{"compound": "Sr2AuIn6", "space_group": "P-3", "method": "WC", "density of states within about 0.4 eV of the Fermi level [states/eV per atom]": 0.480}
{"compound": "BaAgBi", "space_group": "P-6m2", "system": "neutral silver-site vacancy, 24-atom cell", "method": "GGA-PBEsol", "density of states within about 0.4 eV of the Fermi level [states/eV per atom]": 0.375}
{"compound": "SrCa3Pt8", "space_group": "Cm", "system": "La substituting for Ca (next to 1 Ca, 12 Pt and 3 Sr), 1 in 9", "method": "r²SCAN", "density of states within about 0.4 eV of the Fermi level [states/eV per atom]": 0.549}
{"compound": "YPd6Sb", "space_group": "P4/mmm", "method": "r²SCAN", "density of states within about 0.4 eV of the Fermi level [states/eV per atom]": 0.434}